DFT results

an N vacancy near the interface of pseudomorphic Al0.5Ga0.5N on GaN(0001), 4.2 Å into the GaN from interface 1, the Ga face, (0001), of GaN against Al0.5Ga0.5N, at a site bonded to 4 Ga | HSE06 (remark: one site in one model) | net spin magnetic moment in charge state +2 1 Bohr magnetons | shortest Ga···Ga separation across the vacancy, charge state +2 3.51 angstrom | peak single-atom spin from Hirshfeld population analysis, on Ga, in the +2 charge state 0.15 Bohr magnetons
O vacancy near the o-Hf₀.₅Zr₀.₅O₂(100)/a-Al₂O₃ interface, interface 2 + 2.8 Å into o-Hf₀.₅Zr₀.₅O₂, 2 hafnium + 2 zirconium neighbours | HSE06 (remark: one site in one model) | net spin magnetic moment in charge state 0 0.00 Bohr magnetons | shortest distance between neighboring atoms across the vacancy, Hf-Zr, charge state 0 3.38 angstrom
O interstitial at the a-SiO₂/a-InGaZnO₄ interface, structural model 2, 5.1 Å into the amorphous SiO2 from interface 1, bonded to 2 Si at charge 0 | HSE06 (remark: one site in one model; the defect moves or rebonds away from this site) | net spin magnetic moment in charge state 0 0.00 Bohr magnetons | shortest bond distance from the O atom, to a neighbouring Si, charge state 0 1.615 angstrom | intrinsic atomic orbital charge, O atom, q = 0 -0.91 e
regular Si-Si bond with added Cl near the interface of Si₄O₅N₂ on Si(001), at a depth of 1.0 Å in the Si from interface 1 | HSE06 (remark: one site in one model) | net spin magnetic moment in charge state +1 0.00 Bohr magnetons | shortest bond distance from the Cl atom, to a neighbouring Si, charge state +1 2.113 angstrom | intrinsic atomic orbital charge, Cl atom, q = +1 -0.18 e
vacant O site with 2 neighboring Hf exchanged for 2 Al near the boundary between an amorphous HfO₂ film and the underlying amorphous SiO₂, 1.2 Å deep in a-HfO₂, measured from interface 1 | HSE06 (remark: one site in one model) | net spin magnetic moment in charge state -1 1 Bohr magnetons | peak single-atom spin from Hirshfeld population analysis, on Hf, in the -1 charge state 0.34 Bohr magnetons
an As vacancy near the interface of pseudomorphic In0.5Ga0.5P on GaAs(001), 4.9 Å into the GaAs from interface 1, at a site bonded to 4 Ga | HSE06 (remark: one site in one model) | net spin magnetic moment in charge state +3 0.00 Bohr magnetons | shortest Ga···Ga separation across the vacancy, charge state +3 4.86 angstrom
(V_O + H) near the interface of polar-oriented GaN with overlying SiO₂, 5.8 Å into amorphous SiO₂ from interface 1 (Ga face, (0001), of GaN) | HSE06 (remark: one site in one model; the passivant doesn't stay bonded at the defect; the defect moves or rebonds away from this site) | net spin magnetic moment in charge state +3 0.00 Bohr magnetons | shortest bond distance from the H atom, to a neighbouring O, charge state +3 0.969 angstrom | intrinsic atomic orbital charge, H atom, q = +3 0.46 e
Si vacancy with added H near the interface of SiO2 on Si0.75Ge0.25(001) strained to Si, at a depth of 0.9 Å in the Si₀.₇₅Ge₀.₂₅ from interface 1 | HSE06 (remark: one site in one model; the passivant doesn't stay bonded at the defect; the defect moves or rebonds away from this site) | net spin magnetic moment in charge state 0 1 Bohr magnetons | shortest bond distance from the H atom, to a neighbouring Si, charge state 0 1.486 angstrom | intrinsic atomic orbital charge, H atom, q = 0 -0.09 e | peak single-atom spin from Hirshfeld population analysis, on Si, in the 0 charge state 0.50 Bohr magnetons
W vacancy (V_W) close to the interface between amorphous HfO₂ and the underlying monolayer WSe₂, in monolayer WSe₂, 3.2 Å from interface 2, coordinated by 6 Se | HSE06+D3(BJ) (remark: one site in one model; the carrier is trapped on other atoms nearby) | net spin magnetic moment in charge state -1 1 Bohr magnetons | shortest Se···Se separation across the vacancy, charge state -1 3.18 angstrom | peak single-atom spin from Hirshfeld population analysis, on W, in the -1 charge state 0.35 Bohr magnetons
Ga vacancy with added H near the interface of amorphous SiO2 on β-Ga2O3(-201), 2.5 Å into β-Ga₂O₃ from interface 1 | HSE06 (remark: one site in one model) | net spin magnetic moment in charge state -2 0.00 Bohr magnetons | shortest bond distance from the H atom, to a neighbouring O, charge state -2 0.984 angstrom | intrinsic atomic orbital charge, H atom, q = -2 0.40 e
an N dangling bond (backed by two Ga and one Al) with added F near the interface of Si3N4 on the polar faces of Al0.25Ga0.75N, 1.1 Å into the Al0.25Ga0.75N from interface 2, the N face, (000-1), of Al0.25Ga0.75N against Si3N4 | HSE06 (remark: one site in one model; the passivant doesn't stay bonded at the defect; the defect moves or rebonds away from this site; its depth differs with its charge) | net spin magnetic moment in charge state -1 1 Bohr magnetons | shortest bond distance from the F atom, to a neighbouring Al, charge state -1 1.733 angstrom | intrinsic atomic orbital charge, F atom, q = -1 -0.59 e | peak single-atom spin from Hirshfeld population analysis, on N, in the -1 charge state 0.64 Bohr magnetons
H_i near SiO₂ on polar-face 4H-SiC (model 3), 1.2 Å into a-SiO₂ from interface 1 (Si-face 4H-SiC(0001)/SiO₂), coordinated by 1 C in charge state +1, by 1 Si in charge state -1 | HSE06 (remark: one site in one model) | net spin magnetic moment in charge state 0 1 Bohr magnetons | shortest bond distance from the H atom, to a neighbouring C, charge state 0 1.091 angstrom | intrinsic atomic orbital charge, H atom, q = 0 0.19 e | peak single-atom spin from Hirshfeld population analysis, on Si, in the 0 charge state 0.55 Bohr magnetons